{"compound": "fragmentation of a free SnF molecule into atomic tin and the F⁻ anion upon electron capture", "method": "PBE0-D3(BJ)//ωB97X-D3(BJ)", "remark": "not checked against measurements; an atom's spin-orbit lowering may be too small", "thermochemical threshold at 0 K [eV]": 1.60}
{"compound": "reaction YCl2(SH)(g) + e⁻ → YCl(SH)(g) + Cl⁻(g)", "method": "CCSD(T)//ωB97X-D3(BJ)", "remark": "not checked against measurements", "thermochemical threshold at 0 K [eV]": 1.84}